Computed values

monoclinic hafnium oxide (P21/c), La(Hf)-H(i) associate, charge +1, C1 symmetry, atom: the defect's H, with 1 O, 1 Hf and 1 La as neighbours; r2SCAN; single-atom spring constant k_max along the stiffest direction with all other atoms clamped 42.9 eV/Å²; second-largest eigenvalue of the single-atom Hessian (all other atoms frozen) 2.59 eV/Å²; self-force constant along the softest principal axis with the rest of the lattice frozen 1.84 eV/Å²; H − D isotopic difference in harmonic zero-point vibrational energy (ZPVE) 87 meV